Compound, Space group, System, Method, Remark, Result
amorphous In-Ga-Zn oxide (In:Ga:Zn = 4:1:1), -, "O atom (bonded to 2 In and 2 Ga at 1.90 to 2.27 Å), defect-free, quenched sample 4", HSE06 on r²SCAN geometries, such values missed their lab check; a learned potential made the glass, ¹⁷O quadrupole coupling constant (C_Q) 4.12 MHz
isolated neutral He–Tc diatomic system, -, "lowest electronic state obtained, classical binary collision, repulsive part of the potential only, energy in the centre-of-mass frame", scalar-relativistic LDA, not checked against measurements, elastic momentum-transfer cross section Q_m at 100 eV 1.54 Å²; elastic momentum-transfer cross section Q_m at 300 eV 0.798 Å²; elastic momentum-transfer cross section Q_m at 1000 eV 0.327 Å²; elastic momentum-transfer cross section Q_m at 3000 eV 0.115 Å²
the reaction NH2* → NH* + H* on Si-terminated NbSi2(10-12), -, -, rev-vdW-DF2, this method missed its lab check; the surface itself rearranges, barrier height from the adsorbed reactant to the transition state 1.29 eV
the gas-phase reaction As(SiMe3)Cl2 → AsCl2 + SiMe3, -, -, PBE0-D3(BJ), -, bond strength as the dissociation enthalpy at T = 298 K 258.6 kJ mol⁻¹; ΔS_rxn at 298 K and 1 bar 177 J/(mol K)
the aqueous cleavage of the Ga-O bond of GaF2(H2O)-OGa(OH)2(H2O) (a cluster model of Ga2O3) by HF, -, "3 further explicit waters, etchant at 1 mol/L, a path on which the metal first binds the new group", LC-ωPBE-D3(BJ)/SMD//B3LYP-D4, "this method missed its lab check; the metal has fewer neighbors than in many solids, so may react far more easily than its film; the metal may hold too few waters; ωB97M-V's barriers on metals are below measured ones; forms with a further bridge, which can be much lower, were left out", Gibbs free energy barrier at 25 °C (largest rise from the reactants or any preceding minimum) 21.9 kJ mol⁻¹; log10(k_Eyring/s⁻¹) per bond at 25 °C with 1 mol/L etchant 9.0
reaction Ru(dmbd)(CO)3* → Ru(dmbd)(CO)2* + CO* on Ru(0001) precovered with 7.5 O per nm², -, "1.59 nm² cell, dmbd: 2,3-dimethylbutadiene", rev-vdW-DF2, this method missed its lab check on clean surfaces' barriers; an adsorbed state may be short-lived, barrier height from the adsorbed reactant to the transition state 0.30 eV
7.5 O atoms per nm² between two MnP-type PtSi(010) crystals, -, "lower layer first, close-packed rows parallel", PBEsol, the same calculation in r2SCAN missed its lab check; an idealized interface; the parted faces rebuild; a lower structure may exist, separation energy per unit area at the weakest plane 1.33 J/m^2
the reaction CH3C* → CH3* + C* on Ni-terminated δ-Ni2Si(100) (axes b < a < c), -, -, optB88-vdW//rev-vdW-DF2, the same calculation in rev-vdW-DF2 missed its lab check, barrier height from the adsorbed reactant to the transition state 1.27 eV
cubic metallic rhodium (Rh), Fm-3m, "substitutional Ga (Rh site) at the 1/2⟨110⟩ dislocation of 60° character, slip vector 1/2⟨110⟩ on (111), line sense along ⟨110⟩, one defect per 8.0 Å of dislocation length", PBEsol, the same calculation in r2SCAN missed its lab check in other metals, "defect–dislocation binding energy, positive for attraction 0.31 eV"
Si(111) with chlorine termination, -, "reaction P(SiH3)3(g) + Cl* → P(SiH3)2* + SiH3Cl(g) (exchange with a surface group; the two bonds swap partners) at a surface Si atom, 1.15 nm² supercell", HSE06-D3(BJ)//r²SCAN+rVV10 with a ωB97M-V cluster correction, not checked against measurements, ΔE‡ relative to the adsorbed reactants 3.05 eV; barrier height measured from the separated reactants 2.63 eV; reverse barrier height measured from the adsorbed product state 2.44 eV; overall ΔE‡ including the desorption step (greatest rise from any state to any that follows it) 3.05 eV
amorphous oxide with a metal composition of In:Ga:Zn = 1:2:1, -, "O atom (bonded to 2 In and 2 Ga; 2.18 Å from the defect) at an O vacancy (charge +2; the missing O was bonded to 1 In and 2 Ga; nearest metals Ga at 2.1 Å, In at 2.4 Å, Ga at 2.5 Å, Ga at 3.2 Å and Ga at 3.4 Å)", r²SCAN, such values missed their lab check; a learned potential made the glass, ¹⁷O quadrupole coupling constant (C_Q) 2.95 MHz; η_Q 0.34
"silicon-doped HfO2 in the polar Pca2_1 phase, Si on 6.25% of cation sites", -, "Hf30Si2O64 SQS (one configuration), (111) film strained biaxially by 0%, collective polarization reversal with role reversal of polar and spacer layers", HSE06 on r²SCAN+rVV10 geometries, another path to the same state is lower, theoretical E_g (at the transition state) 6.52 eV
the gas-phase reaction InMe3(NHMe2) → InMe3 + HNMe2, -, -, a collision-limit estimate on CCSD(T)//PBE0-D3(BJ), not checked against measurements, upper limit of log10 k∞ (k∞ in s⁻¹) at 200 °C 9.3; upper limit of log10 k∞ (k∞ in s⁻¹) at 300 °C 10.8; upper limit of log10 k∞ (k∞ in s⁻¹) at 400 °C 11.9
"fragmentation of surface-bound SiI3N(CH3)2 into surface-bound N(CH3)2 and SiI3 on the Si-terminated (021) plane of C49-type TiSi2 (a shortest, b longest)", -, -, optB88-vdW//rev-vdW-DF2, not checked against measurements; the surface itself rearranges; an adsorbate has partly split, ΔE_rxn (species adsorbed separately) -1.10 eV
"h-BN-like AlN with 18.8% Si and 6.25% compensating vacancies on the cation sublattice, constrained to be planar", -, "no applied stress, one SQS realization with cell contents Al36Si9N48", PBEsol, the same calculation in HSE06 missed its lab check, theoretical E_g (counting any defect levels) 2.90 eV
the gas-phase dissociation BMe2(SiCl3)⁺ → BMe2⁺ + SiCl3, -, -, ωB97M-V//ωB97X-D3(BJ), not checked against measurements, D(0 K) 0.62 eV
reaction Mo(CH2CHCH2)Cp(CO)2* → Mo(cyclo[CCHCHCHCH])(CH2CHCH2)(CO)2* + H* on Mo(110) precovered with 4.6 H per nm², -, surface cell area 1.75 nm², r²SCAN+rVV10//rev-vdW-DF2, "the same calculation in rev-vdW-DF2 missed its lab check on clean surfaces' barriers; the barrier may be far too high, as the path may not begin at the reactant's lowest pose", "apparent activation energy relative to the gas-phase reactant -4.60 eV; coverage-induced shift of the transition-state energy from its clean-surface value, both relative to the gas phase 0.04 eV"
Mg-doped polar orthorhombic Hf0.5Zr0.5O2 (Pca2₁) with Mg on 3.12% of cation sites and charge-compensating vacancies on 1.56% of O sites, -, "-3% biaxial strain relative to the polar phase's (111) plane, lowest-energy orientation for this phase, one Zr16Hf15MgO63 SQS cell", PBEsol, not checked against measurements, theoretical E_g (counting any defect levels) 3.72 eV
amorphous In-Zn oxide (In:Zn = 1:1), -, "O atom (bonded to 4 In; 3.98 Å from the defect) at interstitial H (charge +1; as a hydroxyl; nearest metals Zn at 2.3 Å, Zn at 2.5 Å, In at 2.6 Å, Zn at 2.9 Å and In at 2.9 Å)", r²SCAN, "such values missed their lab check; a learned potential made the glass; the sign means little, as η is near 1", ¹⁷O quadrupole coupling constant (C_Q) -2.58 MHz; η_Q 0.90
4H-SiC (P63mc) doped with 7.6×10²⁰ cm⁻³ P (1.56% of the C sublattice), -, "neutral impurity under periodic boundary conditions, hexagonal-layer site surrounded by 4 Si, site-symmetry group 3m, cell held at the undoped r2SCAN lattice, without spin-orbit coupling", TASK on r²SCAN geometries, "not checked against measurements; another form is close in energy, and other methods may prefer it", E_F − E_C 0.350 eV
amorphous oxide with a metal composition of In:Ga:Zn = 4:2:3, -, "O atom (bonded to 3 In and 1 Zn; 3.36 Å from the defect) at interstitial H (charge +1; as a hydroxyl; nearest metals In at 2.6 Å, In at 2.6 Å, In at 2.7 Å, Ga at 2.8 Å and In at 3.0 Å)", r²SCAN, "not checked against measurements; a learned potential made the glass; without the cell's charged background, about 0.2 eV higher per unit of positive charge; with the core hole its sign may differ", O 1s BE shift (initial state only) vs. mean O BE of the defect-free film -0.19 eV; initial-state oxygen 1s core-electron binding energy minus that of the same atom without the defect 0.08 eV
gaseous Mn(dmae)2, -, dmae: 2-dimethylaminoethoxo, ωB97M-V//PBE0-D3(BJ), -, ground-state multiplicity 6
amorphous In-Ga-Zn oxide (In:Ga:Zn = 2:1:1), -, "O atom (bonded to 1 In, 1 Ga and 1 Zn; to 2 In, 1 Ga and 1 Zn without the defect; 2.66 Å from the defect) at an O vacancy (charge 0; the missing O was bonded to 1 In, 1 Ga and 1 Zn; nearest metals Ga at 1.4 Å, In at 1.8 Å, Zn at 2.0 Å, In at 3.6 Å and In at 3.8 Å)", r²SCAN, not checked against measurements; a learned potential made the glass; with the core hole its sign may differ, O 1s BE shift (initial state only) vs. mean O BE of the defect-free film 0.03 eV; initial-state oxygen 1s core-electron binding energy minus that of the same atom without the defect 0.31 eV
WN, Pm-3m, Ru on W's site, optB86b-vdW on r²SCAN geometries, not checked against measurements, "defect formation energy of dissolved Ru, chemical potentials fixed by bulk Ru and bulk W 1.44 eV"
"first transition state in the aqueous cleavage of the Si-C bond of Si(OH)3-C2H5 (a cluster model of a low-k film, as made or after a plasma) by OH⁻", -, "3 further explicit waters, etchant at 1 mol/L, associative path; at this point: Si-O forms", ωB97M-V/SMD//B3LYP-D4, -, "Wiberg bond order (WBO) of the silicon–carbon bond to the leaving group 0.75; IAO charge on the central Si atom 1.79 e; IAO-derived partial atomic charge on the C being displaced -0.73 e; WBI(Si–O, forming) 0.23"
"Cl-Si(100) (2×1, singly terminated dimer atoms) relative to a-SiO2 at a surface OH coverage of 4.1 nm⁻²", -, "initial uptake of AsH3 with no inhibitor, under 10 Pa of precursor", transition-state theory on rev-vdW-DF2//r²SCAN+rVV10 (no better than guessing on published processes), "this method missed its lab check on sticking probabilities; first steps on ideal surfaces, not a film's selectivity; one patch of a glass that a learned potential made; the limits are for a further step that takes 1 s or no time; the slab has a lower form; this approach missed its lab check on selectivity", "log10 relative uptake rate (Cl-terminated Si vs. SiO2, 400 °C, lower limit) 5.4; log10 relative uptake rate (Cl-terminated Si vs. SiO2, 500 °C, lower limit) 4.6; log10 relative uptake rate (Cl-terminated Si vs. SiO2, 600 °C, lower limit) 4.0; log₁₀ of the Cl-terminated Si to SiO2 uptake-rate ratio at 400 °C (upper limit) 8.1; log₁₀ of the Cl-terminated Si to SiO2 uptake-rate ratio at 500 °C (upper limit) 7.0; log₁₀ of the Cl-terminated Si to SiO2 uptake-rate ratio at 600 °C (upper limit) 6.1"
perovskite SrTiO3 with 1 La for Sr and 1 Al for Ti in 4 formula units, -, "lowest arrangement found, (001) film clamped to the lattice of SrVO3, space group P2, pseudocubic axes a ≤ b", PBEsol on r²SCAN+rVV10 geometries, not checked against measurements; for one orientation of the dopants, ⟨Z*_aa⟩ of Ti 6.39 e; average Born effective charge of Ti along the b axis 6.69 e; average Born effective charge of Ti along the c axis 6.28 e; ⟨Z*_aa⟩ of Al 3.92 e; average Born effective charge of Al along the b axis 3.84 e; average Born effective charge of Al along the c axis 3.96 e
O vacancy at the 180° domain wall on (100) in tetragonal BaTiO3, -, "a and b fixed to the SrTiO3 lattice, q = +2, defect site (0, 0.5, 0.5) in the paraelectric reference cell, 65 Å² of wall per defect, wall kept planar as it moves", r²SCAN on r²SCAN+rVV10 geometries, "not checked against measurements; uncorrected for its images' field, which can attract the wall", "barrier to the wall stepping through the defect in the more favourable direction 0.263 eV; barrier to the wall stepping through the defect in the less favorable direction 0.294 eV; largest overall uphill energy for the domain wall to get past the defect, easier of the two directions 0.353 eV; overall energy barrier for the domain wall to pass the defect, harder direction 0.353 eV"
"W (110), bare", -, "reaction Hf(MeCp)2Me(OMe) → C14H19HfO* + H* (by C-H scission; Hf(MeCp)2Me(OMe) = methoxo(methyl)bis(methylcyclopentadienyl)hafnium) at a full inhibitor layer of 3-hexyne (bound by hexyne → C6H9* + ½ H2; 3.4 per nm²), less one molecule per cell,, 1.48 nm² periodic slab, gas held at 10 Pa", transition-state theory on optB88-vdW//r²SCAN+rVV10, not checked against measurements; an unconfirmed saddle; with estimated vibrations, Arrhenius activation energy referenced to the adsorbed state at 250 °C 1.00 eV; log10(k/s⁻¹) from the adsorbed state at 250 °C 1.1; log10 of the rate constant of the reverse reaction in s⁻¹ at 250 °C 4.3; log10 of the reactive sticking probability at 250 °C -7.6
breakdown of CH2NCC already adsorbed on Ni/Si-terminated NiSi(111) into CH2* and CCN*, -, -, rev-vdW-DF2, not checked against measurements, ΔE_rxn (species adsorbed separately) -0.79 eV
reaction RuO4* → RuO3* + O* on Al-terminated RuAl(100) precovered with 16.7 O per nm², -, surface cell area 1.07 nm², rev-vdW-DF2, this method missed its lab check on clean surfaces' barriers; the layer has a lower arrangement that the search missed; the surface itself rearranges; the layer rearranges into a lower form than its reference; a reactant or product has no intact minimum, apparent activation energy relative to the gas-phase reactant -3.62 eV
the transition state of the gas-phase reaction HfI4 + Si(OOH)(OSiH3)3 → Hf(OOSi(OSiH3)3)I3 + HI, -, singlet path; second reactant: a molecular model of a hydroperoxide; surface modeled: silica, ωB97X-D3(BJ), "another of the model's groups binds in the highest saddle, which may lie too low", imag. freq. (abs. value) 557 cm^-1; r(Hf–O) for the extra bond linking the two reactants 2.15 angstrom; MBO(Hf–O) for the additional bond between reactants 1 and 2 0.41; sum of Hirshfeld atomic charges Σq over the fragment from reactant 1 0.04 e